Simulation summary

r2SCAN+U run on Mg1 Mo3 O8 Sr1 (P63mc) finished: calculated band gap = 1.56 eV
DFT-r2SCAN run on C4 Ti1 (R-3m) finished: calculated band gap = 0.00 eV
r2SCAN+U run on Fe2 Ga1 Li1 O8 Rh2 (P43212) finished: calculated band gap = 1.32 eV
DFT-HSE06 run on GdAsO (Imm2) finished: calculated band gap = 0.00 eV